DFT results

[Ti(C6H13NO3)(OH)2] dissolved in water, distorted octahedral, singlet, ligand bound by 2 alcohol O, 1 alcohol OH and 1 amine N, protonated at coordinated alcohol O; ligand, in any protonation state: triethanolamine by ωB97M-V/SMD//B3LYP-D4 with no outer waters -> lowest Wiberg bond order from Ti to the ligand's alcohol O 0.82, highest Wiberg bond order from Ti to the ligand's alcohol O 0.83, Wiberg bond order from Ti to the ligand's alcohol OH 0.21, Wiberg bond order from Ti to the ligand's amine N 0.30, lowest Wiberg bond order from Ti to hydroxide 0.87, highest Wiberg bond order from Ti to hydroxide 0.88